{"formula": "gaseous BiH2(NH2)", "xc": "PBE0-D3(BJ)", "shortest Bi-H bond length (center to ligand) [angstrom]": 1.787, "maximum Bi-H distance between the central atom and its ligands [angstrom]": 1.804, "d(Bi-N), centre to ligand [angstrom]": 2.148, "IAO charge on the central Bi [e]": 0.60, "atoms-in-molecules (AIM) charge of the central Bi atom [e]": 1.07}